{"compound": "TaMoS4 (tantalum molybdenum sulfide)", "space_group": "P-3m1", "system": "Cr-for-Ta substitution (Cr(Ta)), 1 in 6", "method": "PBE+D3(BJ)", "cell parameter a [Å]": 3.209, "lattice constant c [Å]": 24.00, "⟨d_NN⟩ (dopant site, 6-fold coordination) [Å]": 2.350, "change in average atomic volume [%]": -1.304}